At the r²SCAN level, an O atom (bonded to 2 In and 1 Zn; 3.92 Å from the defect) at interstitial H (charge +1; as a hydroxyl; nearest metals Ga at 2.6 Å, In at 2.8 Å, Ga at 2.9 Å, Zn at 3.0 Å and Zn at 3.4 Å) in a-InGaZnO₄ at a low density of 4.75 g/cm³ (remark: such values missed their lab check; a learned potential made the glass) shows a NQCC C_Q for ¹⁷O of 5.69 MHz and an asymmetry parameter of the nuclear quadrupole interaction of 0.45. According to r²SCAN, an O atom (bonded to 3 In and 1 Zn; 3.27 Å from the defect) at an O vacancy (charge 0; the missing O was bonded to 2 In and 1 Zn; nearest metals In at 1.7 Å, In at 1.9 Å, Zn at 2.1 Å, In at 3.4 Å and In at 3.5 Å) in amorphous indium gallium zinc oxide with an atomic ratio of In:Ga:Zn = 10:1:1 (remark: such values missed their lab check; a learned potential made the glass; it may ionize in a larger cell) has a NQCC C_Q for ¹⁷O of 2.00 MHz and an asymmetry parameter of the nuclear quadrupole interaction of 0.14. At the HSE06 on r²SCAN geometries level, an O atom (bonded to 3 In and 1 Zn; 3.23 Å from the defect) at an O vacancy holding one H (charge -1; as H on metal; the missing O was bonded to 1 In and 2 Ga; nearest metals Ga at 1.8 Å, In at 2.1 Å, Ga at 2.7 Å, In at 3.2 Å and Zn at 3.3 Å) in amorphous indium gallium zinc oxide with an atomic ratio of In:Ga:Zn = 2:1:1 (remark: such values missed their lab check; a learned potential made the glass; it may ionize in a larger cell; metals trap two of the electrons, and in HSE06 such forms are almost never as stable as charge +1; includes a lasting rearrangement of the glass) shows a NQCC C_Q for ¹⁷O of 2.48 MHz. According to r²SCAN with semicore states, an O atom (bonded to 1 Ga and 2 Zn at 1.81 to 1.96 Å) in amorphous indium gallium zinc oxide with an atomic ratio of In:Ga:Zn = 1:1:2 (defect-free, melt-quenched sample 2) (remark: such values missed their lab check; a learned potential made the glass) has a NQCC C_Q for ¹⁷O of 4.85 MHz. At the HSE06 on r²SCAN geometries level, an O atom (bonded to 3 Ga; 3.55 Å from the defect) at an O vacancy holding two H (charge +2; as one H on metal and a hydroxyl; the missing O was bonded to 3 Ga; nearest metals Ga at 1.8 Å, Ga at 1.9 Å, Ga at 2.4 Å, Ga at 3.1 Å and Ga at 3.5 Å) in Ga₂O₃ in the amorphous state (remark: such values missed their lab check; a learned potential made the glass; the sign means little, as η is near 1) shows a NQCC C_Q for ¹⁷O of 3.13 MHz. At the r²SCAN level, an O atom (bonded to 3 In and 1 Zn at 2.01 to 2.28 Å) in indium zinc oxide (amorphous, 5 In per 1 Zn) (defect-free, melt-quenched sample 1) (remark: such values missed their lab check; a learned potential made the glass) shows a NQCC C_Q for ¹⁷O of -3.20 MHz and an asymmetry parameter of the nuclear quadrupole interaction of 0.61. According to LAK on r²SCAN geometries, an O atom (bonded to 1 In, 1 Ga and 2 Zn at 1.85 to 2.19 Å) in amorphous In-Ga-Zn oxide (In:Ga:Zn = 2:2:1) (defect-free, quenched sample 8) (remark: such values missed their lab check; a learned potential made the glass) has a NQCC C_Q for ¹⁷O of 2.85 MHz. At the r²SCAN with semicore states level, an O atom (bonded to 1 In, 1 Ga and 1 Zn at 1.81 to 2.11 Å) in amorphous indium gallium zinc oxide with an atomic ratio of In:Ga:Zn = 1:3:2 (defect-free, melt-quenched sample 2) (remark: such values missed their lab check; a learned potential made the glass) shows a NQCC C_Q for ¹⁷O of 2.86 MHz.